Compound & Space group & Case & Method & Remark & Result \\
\hline
hexagonal SrAg$_{4}$Zn & P-6m2 & under biaxial strain of +2% in the (0001) plane & HSE06 hybrid DFT & - & energy relative to the unstrained cell 4.691 meV/atom; mean in-plane stress, positive in tension 1.371 GPa \\
Fe4PtNi & P6/mmm & +2% biaxial strain in the (0001) plane & PET-OMat-S (machine-learned potential) & - & energy relative to the unstrained cell 11.73 meV/atom; mean in-plane stress, positive in tension 3.021 GPa \\
monoclinic In$_{2}$Al$_{4}$AsPSb$_{4}$ & Cm & [001]–[010] shear strain: +3.38% & r2SCAN meta-GGA & - & energy relative to the unstrained cell 3.370 meV/atom; shear stress 1.106 GPa \\
tetragonal Na$_{4}$TeO$_{5}$ & I4 & under biaxial strain of +1% in the (110) plane & PET-OMAD-S (machine-learned potential) & - & energy relative to the unstrained cell 0.785 meV/atom; mean in-plane stress, positive in tension 0.915 GPa \\
tetragonal Co$_{3}$Ni$_{2}$ & P4/mmm & +2.25% biaxial (110) strain at constant perpendicular cell length & MEAM (force field) & - & energy relative to the unstrained cell 14.82 meV/atom; mean in-plane stress, positive in tension 9.079 GPa \\
pyrite-type PbO$_{2}$ & - & uniaxially strained by +3% along [001] & TM & - & energy relative to the unstrained cell 4.382 meV/atom; uniaxial stress, positive in tension 3.768 GPa \\
orthorhombic CrGa2O8Te & Cmmm & +2.4% biaxial strain in the (001) plane, other dimensions held & SevenNet-0 (machine-learned potential) & - & energy relative to the unstrained cell 11.49 meV/atom; mean in-plane stress, positive in tension 6.613 GPa \\
Ti3Mo5 & P4/mmm & +2.4% biaxial strain in the (110) plane, other dimensions held & EAM (force field) & - & energy relative to the unstrained cell 23.80 meV/atom; mean in-plane stress, positive in tension 9.220 GPa \\
rhombohedral Pb$_{4}$CdS$_{3}$Se$_{2}$ & R3m & under biaxial strain of +0.75% in the (11-20) plane & DFT (PBEsol) & - & energy relative to the unstrained cell 0.720 meV/atom; mean in-plane stress, positive in tension 0.652 GPa \\
monoclinic C$_{13}$H$_{10}$N$_{4}$O$_{5}$ & C2 & +3% biaxial (010) strain at constant perpendicular cell length & r2SCAN+D3(BJ) & - & energy relative to the unstrained cell 1.814 meV/atom; mean in-plane stress, positive in tension 0.877 GPa \\
monoclinic Al$_{5}$BNP$_{3}$As$_{2}$ & Pm & under biaxial strain of +1% in the (100) plane & PET-MAD-S 1.6 (machine-learned potential) & - & energy relative to the unstrained cell 2.087 meV/atom; mean in-plane stress, positive in tension 1.877 GPa \\
cubic PtZn$_{7}$ & Fm-3m & under biaxial strain of +1.5% in the (110) plane & DFT (PBEsol) & doubtful: the k-mesh, or the interpolation on it, may be too coarse & energy relative to the unstrained cell 3.073 meV/atom; mean in-plane stress, positive in tension 2.739 GPa \\
tetragonal Cr$_{3}$C$_{2}$ & P4/mbm & under biaxial strain of +1% in the (110) plane & PET-OMAD-S (machine-learned potential) & - & energy relative to the unstrained cell 2.665 meV/atom; mean in-plane stress, positive in tension 5.175 GPa \\
wurtzite CdS & P63mc & +1.5% shear strain between [0001] and [11-20] & SevenNet-0 (machine-learned potential) & - & energy relative to the unstrained cell 0.213 meV/atom; shear stress 0.174 GPa \\
monoclinic Ag$_{2}$GeS$_{3}$ & Cc & under biaxial strain of +1.5% in the (001) plane & DFT (PBEsol) & - & energy relative to the unstrained cell 2.712 meV/atom; mean in-plane stress, positive in tension 1.440 GPa \\
cubic HfFe$_{4}$Zr & F-43m & uniaxially strained by +2% along [001] & DFT (PBEsol) & - & energy relative to the unstrained cell 2.735 meV/atom; uniaxial stress, positive in tension 3.307 GPa \\
BaZnSb2 & P4/nmm & +1.6% biaxial strain in the (001) plane & HSE06 hybrid DFT & - & energy relative to the unstrained cell 4.530 meV/atom; mean in-plane stress, positive in tension 1.436 GPa \\
orthorhombic Ag$_{2}$SnS$_{2}$Te & Cmc2$_{1}$ & uniaxially strained by +1.5% along [100] & r2SCAN meta-GGA & - & energy relative to the unstrained cell 0.719 meV/atom; uniaxial stress, positive in tension 0.594 GPa \\
Be3Hg3SeTe5 & P3m1 & +2% uniaxial strain along [0001], other dimensions held & DFT (PBEsol) & - & energy relative to the unstrained cell 3.747 meV/atom; uniaxial stress, positive in tension 2.197 GPa \\
tetragonal K$_{5}$AgO$_{2}$Se & P4/mmm & uniaxially strained by +2% along [001] & r2SCAN meta-GGA & - & energy relative to the unstrained cell 1.813 meV/atom; uniaxial stress, positive in tension 0.974 GPa \\
monoclinic W$_{2}$Co$_{2}$NiRh & C2 & under biaxial strain of -0.8% in the (001) plane & PET-OMAD-S (machine-learned potential) & - & energy relative to the unstrained cell 2.661 meV/atom; mean in-plane stress, positive in tension -4.302 GPa \\
hexagonal La$_{2}$O$_{2}$S & P-3m1 & uniaxially strained by -1% along [1-100] & CHGNet 0.3.0 (machine-learned potential) & - & energy relative to the unstrained cell 0.380 meV/atom; uniaxial stress, positive in tension -0.614 GPa \\
monoclinic SrTa$_{2}$O$_{6}$ & C2/m & +1.5% biaxial (100) strain at constant perpendicular cell length & r2SCAN meta-GGA & - & energy relative to the unstrained cell 4.496 meV/atom; mean in-plane stress, positive in tension 3.508 GPa \\
orthorhombic Ti$_{3}$TaCo$_{4}$Al$_{4}$ & Pmm2 & under biaxial strain of +1% in the (001) plane & EAM (force field) & doubtful: it relaxed to a cell whose proportions differ from the given one's by over 8% & energy relative to the unstrained cell 0.857 meV/atom; mean in-plane stress, positive in tension 0.894 GPa \\
trigonal AgLi$_{2}$IrH$_{6}$ & P-3m1 & under biaxial strain of +0.5% in the (0001) plane & DFT (PBEsol) & - & energy relative to the unstrained cell 0.075 meV/atom; mean in-plane stress, positive in tension 0.376 GPa \\
tetragonal Pb$_{4}$SnSe$_{3}$Te$_{2}$ & I4mm & under biaxial strain of -2% in the (001) plane & r2SCAN meta-GGA & - & energy relative to the unstrained cell 9.972 meV/atom; mean in-plane stress, positive in tension -2.460 GPa \\
monoclinic Sr$_{2}$Zn$_{2}$As$_{3}$ & C2/m & -3.6% biaxial (001) strain at constant perpendicular cell length & PET-OMAD-S (machine-learned potential) & - & energy relative to the unstrained cell 25.79 meV/atom; mean in-plane stress, positive in tension -5.375 GPa \\
trigonal Mg$_{4}$Zn$_{4}$S$_{7}$Se & P3m1 & +3% biaxial (10-10) strain at constant perpendicular cell length & DFT (PBEsol) & - & energy relative to the unstrained cell 16.30 meV/atom; mean in-plane stress, positive in tension 3.991 GPa \\
monoclinic HfMoZr$_{4}$N$_{6}$ & Pm & uniaxially strained by -1.2% along [001] & MACE-MPA-0 (machine-learned potential) & - & energy relative to the unstrained cell 1.368 meV/atom; uniaxial stress, positive in tension -3.082 GPa \\
tetragonal NaAuC$_{2}$ & P4/mmm & +2% biaxial (001) strain at constant perpendicular cell length & DFT (PBEsol) & - & energy relative to the unstrained cell 1.948 meV/atom; mean in-plane stress, positive in tension 0.959 GPa \\
HfZrI4Cl2 & C2 & -1% biaxial strain in the (001) plane & r2SCAN+D3(BJ) & - & energy relative to the unstrained cell 0.738 meV/atom; mean in-plane stress, positive in tension -0.230 GPa \\
tetragonal Ge$_{7}$Si & P-4m2 & under biaxial strain of -2.4% in the (001) plane & Tersoff (force field) & - & energy relative to the unstrained cell 12.84 meV/atom; mean in-plane stress, positive in tension -3.941 GPa \\